{"formula": "wurtzite AlN", "case": "zirconium–magnesium defect pair (Zr_Al–Mg_Al), charge +1, spin 1/2, about Cs symmetry, nucleus: N with 3 Al at 1.91 Å and 1 Mg at 2.18 Å, with the most spin", "xc": "r2SCAN on HSE06 geometries", "CQ(¹⁴N) [MHz]": 4.18, "site spin magnetisation (Voronoi-cell integration) [electrons]": 0.541}